compound; functional; remark; result
surface reaction CCHCHCHC_ads → CHCHC_ads + CHC_ads over Ru(10-11); harmonic transition-state theory on optB88-vdW//rev-vdW-DF2; the same calculation in rev-vdW-DF2 missed its lab check on barriers; "log10(kf/s⁻¹) at 200 °C 1.5; log10(kf/s⁻¹) at 300 °C 3.5; log10(kf/s⁻¹) at 400 °C 5.0; common logarithm of the rate constant of the back reaction in s⁻¹ per site, at 300 °C and unit coverages 3.9"
surface reaction cyclo[CH2CH2CH2CH2CH2CH2CH2CH2](ads) → cyclo[CH2CH2CH2CH2CH2CH2CH2CH](ads) + H(ads) on Rh(211); harmonic transition-state theory on rev-vdW-DF2; this method missed its lab check on barriers; "log10(kf/s⁻¹) at 200 °C 9.1; log10(kf/s⁻¹) at 300 °C 9.7; log10(kf/s⁻¹) at 400 °C 10.2; common logarithm of the rate constant of the back reaction in s⁻¹ per site, at 300 °C and unit coverages 7.1; log10 of the reaction probability per gas-surface collision at 300 °C 0.0"
surface reaction HCl* + O* → OH* + Cl* on the Si-terminated CoSi2(111) surface; harmonic transition-state theory on r²SCAN+rVV10//rev-vdW-DF2; the same calculation in rev-vdW-DF2 missed its lab check on barriers; "log10 k_fwd (s⁻¹ per site, unit coverages) at 200 °C 12.7; log10 k_fwd (s⁻¹ per site, unit coverages) at 300 °C 12.7; log10 k_fwd (s⁻¹ per site, unit coverages) at 400 °C 12.8; common logarithm of the rate constant of the back reaction in s⁻¹ per site, at 300 °C and unit coverages 0.2"
surface reaction C2H5_ads → CH3_ads + CH2_ads over Mo(321); harmonic transition-state theory on RPBE//rev-vdW-DF2; -; "log10(kf/s⁻¹) at 200 °C -1.4; log10(kf/s⁻¹) at 300 °C 1.2; log10(kf/s⁻¹) at 400 °C 3.0; common logarithm of the rate constant of the back reaction in s⁻¹ per site, at 300 °C and unit coverages -2.0"